Calculated properties

[r2SCAN+rVV10] dimerized silicon (100)-(2×1) with one Si–H bond per dimer atom, reaction Si-H* + In(acac)3 → Si-In(acac)2* + Hacac (ligand exchange on a hydrogen-ended surface), lateral cell size 1.18 nm²: change in the cell's outward dipole (after the step, with any gaseous product gone, from the surface before the step) = 0.44 e Å
[r2SCAN+rVV10] dimerized Ge(100)-(2×1) with one terminal Ge-H bond per dimer atom, etch step (*Ge)2(*GeH)GeBr + HBr(g) → (*Ge)2GeBr2 + *GeH2 (HBr breaking the Ge-Ge dimer bond), 1.28 nm² slab model: change in the cell's outward dipole (at the transition state, from the surface before the step) = -0.41 e Å, Hirshfeld charge of the reacting Br atom (at the transition state) = -0.26 e, Hirshfeld charge of the reacting H atom (at the transition state) = -0.05 e, change in the cell's outward dipole (with the products adsorbed, from the surface before the step) = -0.10 e Å